Calculated properties

With PBEsol, we obtain for Cu₂SrSiTe₄ (#23) a formation energy from the elements of -0.38 eV atom⁻¹. Calculations on VTiHfS₆ (#149) with r2SCAN+D3(BJ) yield a net spin moment of 0.11 Bohr magnetons per atom.